First-principles data

Crystal & Space group & Case & Method & Remark & Result \\
\hline
Ru & P63/mmc & ordered alloy with Ni on 1 of 16 Ru sites, Ru15Ni (P-6m2), uncharged cell, stretched in the [0001] direction with all other strains free to relax & r²SCAN & not checked against measurements; run without spin, though a magnetic state lies lower at the highest stress; earlier instabilities weren't tested; the pure host has one before its peak & ideal tensile strength σ_ideal at the first Cauchy stress maximum 37.3 GPa; engineering tensile strain at peak stress 10 %; relative change in ideal tensile strength (ITS) compared with the undoped material -17.9 % \\
W & Im-3m & ordered alloy with S on 1 of 16 W sites, W15S (P4mm), uncharged cell, stretched in the [100] direction with all other strains free to relax & PBEsol & not checked against measurements; the cell distorts with no load, and only one orientation of that was followed; earlier instabilities weren't tested & ideal tensile strength σ_ideal at the first Cauchy stress maximum 22.8 GPa; engineering tensile strain at peak stress 11.2 %; relative change in ideal tensile strength (ITS) compared with the undoped material -23.4 % \\
Cu & Fm-3m & ordered alloy with Mg on 1 of 16 Cu sites, neutral Cu15Mg cell of symmetry Im-3m, in tension along [110], other stresses relaxed & PBEsol & not checked against measurements; earlier instabilities weren't tested & ideal tensile strength σ_ideal at the first Cauchy stress maximum 4.84 GPa; engineering tensile strain at peak stress 6.9 %; relative change in ideal tensile strength (ITS) compared with the undoped material -14.7 % \\
NbAl3 & I4/mmm & D022 structure, uniaxial tension along [100] at a constant hydrostatic pressure of 4 GPa, all other stress components relaxed, stress and strain measured from the hydrostatic state & r²SCAN & not checked against measurements; in r2SCAN an instability sets in before the peak & ideal tensile strength σ_ideal at the first Cauchy stress maximum 26.6 GPa; engineering tensile strain at peak stress 15 % \\
GaSb & F-43m & in tension along [111], other stresses relaxed & r²SCAN & this method missed its lab check; in r2SCAN an instability sets in before the peak & ideal tensile strength σ_ideal at the first Cauchy stress maximum 9.92 GPa; ideal strength to Young's modulus ratio 0.097 \\
SrF2 & Fm-3m & CaF2-type, under uniaxial tensile stress along [100] & HSE06 on r²SCAN geometries & the same calculation in r2SCAN missed its lab check; in r2SCAN an instability sets in before the peak & ideal tensile strength estimated at the r2SCAN peak strain 34.1 GPa \\
NbSi2 & P6222 & C40 structure, in tension along [10-10], other stresses relaxed & PBEsol & the same calculation in r2SCAN missed its lab check & ideal tensile strength σ_ideal at the first Cauchy stress maximum 26.8 GPa \\
Ga2O3 & R-3c & corundum prototype, [10-10] tensile test, uniaxial stress state & HSE06 on r²SCAN geometries & the same calculation in r2SCAN missed its lab check & ideal tensile strength estimated at the r2SCAN peak strain 16.1 GPa \\
RuSi & Pm-3m & under a constant hydrostatic pressure of 4 GPa, in tension along [100], other stresses relaxed, stress and strain counted from the hydrostatic state & RPBE & not checked against measurements; in r2SCAN an instability sets in before the peak & ideal tensile strength σ_ideal at the first Cauchy stress maximum 26.6 GPa; engineering tensile strain at peak stress 10 % \\
TiN & Fm-3m & ordered alloy with Fe on 1 of 8 Ti sites, neutral Ti7FeN8 cell of symmetry Fm-3m, in tension along [100], other stresses relaxed & r²SCAN & not checked against measurements; earlier instabilities weren't tested; the pure host has one before its peak & ideal tensile strength σ_ideal at the first Cauchy stress maximum 32.3 GPa; engineering tensile strain at peak stress 15 %; relative change in ideal tensile strength (ITS) compared with the undoped material -5.1 % \\
GaAs & F-43m & ordered alloy with Sb on 1 of 8 As sites, Ga8As7Sb (F-43m), uncharged cell, stretched in the [111] direction with all other strains free to relax & RPBE & not checked against measurements; earlier instabilities weren't tested & ideal tensile strength σ_ideal at the first Cauchy stress maximum 8.88 GPa; engineering tensile strain at peak stress 13.8 %; relative change in ideal tensile strength (ITS) compared with the undoped material -7.2 % \\
the Σ3 (111)[1-10] symmetric tilt grain boundary in fcc Ag & - & pulled along its normal at 0 K with the lateral lattice held, 12-site bicrystal 2.9 Å across at its narrowest with boundaries 14 Å apart, 450 eV cutoff & r²SCAN & not checked against measurements; usually a few % past an instability & theoretical tensile strength (peak normal stress) 13.1 GPa \\
RuO2 & P42/mnm & rutile-type, [001] uniaxial tension, all other stress components relaxed & RPBE & the same calculation in r2SCAN missed its lab check; in r2SCAN an instability sets in before the peak & ideal tensile strength σ_ideal at the first Cauchy stress maximum 45.8 GPa \\